Computed values

Cu on Ga's site in zinc-blende GaP [F-43m] was studied in DD-RSH-CAM, where its shortest Cu–P bond length, q = 0 equals 2.32 Å, its Cu off-site displacement, q = 0 equals 0.05 Å, its shortest Cu–P bond length, q = -1 equals 2.33 Å, its Cu off-site displacement, q = -1 equals 0.01 Å, its shortest Cu–P bond length, q = -2 equals 2.27 Å and its Cu off-site displacement, q = -2 equals 0.01 Å.